According to DFT-HSE06, substitutional N on the O site complexed with a missing Mg atom (N_O–v_Mg) in rock-salt magnesium oxide (charge 0, spin 1/2, about Cs symmetry, nucleus: O with 1 N at 1.42 Å and 3 Mg at 1.99 to 2.29 Å, 1.42 Å from the atom with the most spin) (remark: this charge is never the stable one) has a principal ¹⁷O hyperfine value (smallest in size) of 11.9 MHz, a principal ¹⁷O hyperfine value (middle in size) of 14.7 MHz, a principal ¹⁷O hyperfine value (largest in size) of -93.5 MHz and a core-polarization part of the isotropic ¹⁷O hyperfine coupling of 27.8 MHz.
According to DFT-HSE06, substitutional Al on the Si site complexed with substitutional La on the Hf site (Al_Si–La_Hf) in hafnon (hafnium silicate) (charge -1, spin 1/2, about C1 symmetry, nucleus: O with 1 Si at 1.64 Å and 2 Hf at 2.13 to 2.27 Å, 2.59 Å from the atom with the most spin) has a principal ¹⁷O hyperfine value (smallest in size) of -8.62 MHz, a principal ¹⁷O hyperfine value (middle in size) of -8.71 MHz, a principal ¹⁷O hyperfine value (largest in size) of -20.4 MHz and a core-polarization part of the isotropic ¹⁷O hyperfine coupling of 2.85 MHz.
According to DFT-HSE06, C on O's site next to Hf on Al's site in alpha-Al2O3 (R-3c) (charge 0, spin 1/2, about C1 symmetry, nucleus: O with 3 Al at 1.84 to 1.99 Å and 1 Hf at 2.06 Å, 4.05 Å from the atom with the most spin) has a principal ¹⁷O hyperfine value (smallest in size) of -11.3 MHz, a principal ¹⁷O hyperfine value (middle in size) of -11.5 MHz, a principal ¹⁷O hyperfine value (largest in size) of -24.4 MHz and a core-polarization part of the isotropic ¹⁷O hyperfine coupling of 3.31 MHz.
According to DFT-HSE06, substitutional Ga on the In site complexed with substitutional N on the O site (Ga_In–N_O) in c-indium(III) oxide (charge 0, spin 1/2, on the In site with 6 O at a mean 2.19 Å, about C1 symmetry, nucleus: O with 4 In at 2.15 to 2.22 Å, 2.88 Å from the atom with the most spin) has a principal ¹⁷O hyperfine value (smallest in size) of -2.72 MHz, a principal ¹⁷O hyperfine value (middle in size) of -3.08 MHz, a principal ¹⁷O hyperfine value (largest in size) of -18.5 MHz and a core-polarization part of the isotropic ¹⁷O hyperfine coupling of 4.09 MHz.